DFT results

compound; case; theory; remark; result
amorphous SiO2 with 4.1 OH per nm²; "reaction [C4H9O3P]H* + Mo(NtBu)2(NMe2)2 → [C4H9O3P]Mo(NtBu)2(NMe2)* + HNMe2 (Mo(NtBu)2(NMe2)2 = bis(tert-butylimido)bis(dimethylamido)molybdenum) at a full inhibitor layer of butylphosphonic acid (bound by BuPO3H2 + OH* → PC4H10O3* + H2O; 3.4 per nm²), less one molecule per cell,, 1.45 nm² cell"; r2SCAN+rVV10; "not checked against measurements; a chelated product may be lower; one patch of a glass that a learned potential made; the slab has a lower form"; "E(adsorbed products) − E(separated reactants) -1.84 eV; reaction energy between isolated reactants and isolated products -0.54 eV"
MoCl₂* dissociation to MoCl* + Cl* on I/Mo(110) with 6.2 I atoms/nm²; surface cell area 1.12 nm²; optB88-vdW//rev-vdW-DF2; this method puts whole depositions too far uphill; energy change of the surface reaction, each species adsorbed on its own -0.51 eV
elementary step cyclo[CH₂CH₂CH₂CH₂CH₂CH₂]* ⟶ cyclo[CH₂CH₂CH₂CH₂CH₂CH]* + H* on the Ru/Si-terminated (110) facet of RuSi in the CsCl structure; -; r2SCAN+rVV10//rev-vdW-DF2; not checked against measurements; energy change of the surface reaction, each species adsorbed on its own 0.56 eV
splitting of chemisorbed CNH into adsorbed CN and a hydrogen adatom on Al-terminated Al₃Ti(110); -; r2SCAN+rVV10//rev-vdW-DF2; not checked against measurements; energy change of the surface reaction, each species adsorbed on its own 0.00 eV